DFT results

Q: What does r2SCAN give for DyCuSn (space group P63mc)?
A: The modulus of rigidity (G) is 59 GPa and the modulus of elasticity is 144 GPa.